Formula	Case	Theory	Remark	Estimated outward kinetic energy of the ejected F2(SiH) after a recoil of 4.464 eV [eV]	Estimated outward kinetic energy of the ejected F2(SiH) after a recoil of 4.758 eV [eV]	Estimated outward kinetic energy of the ejected F2(SiH) after a recoil of 5.406 eV [eV]	Estimated outward kinetic energy of the ejected F2(SiH) after a recoil of 8.51 eV [eV]	Estimated outward kinetic energy of the ejected F2(SiH) after a recoil of 9.499 eV [eV]
Si(111) with an on-top H monolayer (one per top Si) plus an additional 1.7 HF per nm²	recoil ejection of F from the surface, F coordinated to 1 Si of the surface, topmost atom 0.10 Å higher, F kicked straight out along the normal, lateral cell area 1.15 nm², 0 K	r²SCAN molecular dynamics	not checked against measurements	0.19	0.45	0.80	1.27	1.59